Computed values

When N2H4* dissociation to NH2NH* + H* on (CH3)3CN/Mo(110) with 1.7 (CH3)3CN species/nm² (cell cross-section 1.75 nm^2) is calculated with harmonic transition-state theory on optB88-vdW//rev-vdW-DF2 (remark: the same calculation in rev-vdW-DF2 missed its lab check on clean surfaces' barriers; any barrier to entering the layer is left out), the log10 of the probability of reaction per impinging gas molecule at 300 °C, provided the layer does not block it is 0.0.

We ran harmonic transition-state theory on rev-vdW-DF2 on the reaction Ru(PhEt)(chd)* → Ru(cyclo[CH2CHCHCHCHCH])(PhEt)* + H* on Ru(0001) precovered with 1.3 PhEt per nm² (1.59 nm² cell, PhEt: ethylbenzene, chd: 1,3-cyclohexadiene) (remark: this method missed its lab check on clean surfaces' barriers; any barrier to entering the layer is left out; may be too fast, as any rise to the separated fragments isn't counted) and found that its log10 of the probability of reaction per impinging gas molecule at 300 °C, provided the layer does not block it is -0.1.

We ran harmonic transition-state theory on RPBE//rev-vdW-DF2 on RhCl(PF3)2* dissociation to Rh(PF3)2* + Cl* on Cl/Rh(111) with an initial coverage of 6.4 Cl atoms/nm² (cell cross-section 1.57 nm^2) (remark: any barrier to entering the layer is left out; may be too fast, as any rise to the separated fragments isn't counted) and found that its log10 of the probability of reaction per impinging gas molecule at 300 °C, provided the layer does not block it is -11.1.

We ran harmonic transition-state theory on optB88-vdW//rev-vdW-DF2 on the reaction Cu(hfac)2* → Cu(hfac)* + hfac* on Al-terminated θ-CuAl2(001) precovered with 15.9 Al per nm² (1.83 nm² cell, hfac: hexafluoroacetylacetonate) (remark: the same calculation in rev-vdW-DF2 missed its lab check on clean surfaces' barriers; may be too fast, as any rise to the separated fragments isn't counted) and found that its log10 of the probability of reaction per surface impingement from the gas at 300 °C is 0.0.

When the reaction Si2H6* → SiH3SiH2* + H* on Ir(111) precovered with 3.1 acac per nm² (1.61 nm² cell, acac: acetylacetonate) is calculated with harmonic transition-state theory on optB88-vdW//rev-vdW-DF2 (remark: the same calculation in rev-vdW-DF2 missed its lab check on clean surfaces' barriers; the layer has a lower arrangement that the search missed; the barrier may be too high, as the path starts above the reactants' lowest state; the layer rearranges into a higher form than its reference, and a lower one may exist; the search may have missed a lower arrangement of the layer; the saddle is mainly another motion than the bond's breaking), the log10 of the probability of reaction per impinging gas molecule at 300 °C, provided the layer does not block it is -5.8.

When the reaction Mo(CO)6* → Mo(CO)5* + CO* on Si-terminated tetragonal MoSi2(112) precovered with 15.7 Si per nm² (1.65 nm² cell) is calculated with harmonic transition-state theory on rev-vdW-DF2 (remark: this method missed its lab check on clean surfaces' barriers; the barrier may be far too high, as the path may not begin at the reactant's lowest pose; the surface itself rearranges; the layer rearranges into a lower form than its reference; the search may have missed a lower arrangement of the layer; the layer is metastable; the barrier may be far too high, as the top wasn't joined to the reactant; no saddle, as the path falls straight to the products), the log10 of the probability of reaction per surface impingement from the gas at 300 °C is -0.4.

We ran harmonic transition-state theory on rev-vdW-DF2 on the reaction SiI3CH3* → CH3* + SiI3* on Si-terminated TiSi(210) (axes b < c < a) (remark: this method missed its lab check on barriers; only an estimate, as no saddle converged; further bonds break past the saddle) and found that its log10 of the probability of reaction per surface impingement from the gas at 300 °C is 0.0.

When the formation of CH3* and SiI3* from SiI3CH3* on (021)-oriented C49-TiSi2 with silicon termination (axis convention a < c < b) is calculated with harmonic transition-state theory on RPBE//rev-vdW-DF2 (remark: a lower path, on which other bonds change too, may exist; only an estimate, as no saddle converged), the log10 of the probability of reaction per surface impingement from the gas at 300 °C is -16.7.

When *SiH2I2 → *SiH2I + *I on NbSi2(10-12) (Si-terminated) is calculated with harmonic transition-state theory on rev-vdW-DF2 (remark: this method missed its lab check on barriers; it probably has a faster way to split), the log10 of the probability of reaction per surface impingement from the gas at 300 °C is 0.0.

We ran harmonic transition-state theory on RPBE//rev-vdW-DF2 on the reaction Al(CH3)3* → Al(CH3)2* + CH3* on Al/Ni-terminated NiAl(110) precovered with 8.5 CO per nm² (cell cross-section 0.94 nm^2) (remark: the barrier may be far too high, as the top wasn't joined to the reactant; any barrier to entering the layer is left out; no saddle, as the path falls straight to the products) and found that its log10 of the probability of reaction per impinging gas molecule at 300 °C, provided the layer does not block it is -20.5.

When the Si3H8* → SiH3SiH2SiH2* + H* step on ruthenium/silicon-terminated CsCl-type RuSi(110) is calculated with harmonic transition-state theory on RPBE//rev-vdW-DF2 (remark: the surface itself rearranges; it probably has a faster way to split), the log10 of the probability of reaction per surface impingement from the gas at 300 °C is 0.0.

When the reaction AlH3(N(CH3)3)* → AlH2(N(CH3)3)* + H* on Al/Sc-terminated Al3Sc(111) precovered with 10.3 Sc per nm² (1.16 nm² cell) is calculated with harmonic transition-state theory on RPBE//rev-vdW-DF2 (remark: the saddle has no imaginary mode on a rigid slab; may be too fast, as any rise to the separated fragments isn't counted), the log10 of the probability of reaction per surface impingement from the gas at 300 °C is 0.0.

We ran harmonic transition-state theory on optB88-vdW//rev-vdW-DF2 on the decomposition SiH2I2* → SiH2I* + I* over Ni-terminated δ-Ni2Si(100), indexed with b < a < c (remark: the same calculation in rev-vdW-DF2 missed its lab check on barriers; it probably has a faster way to split) and found that its log10 of the probability of reaction per surface impingement from the gas at 300 °C is 0.0.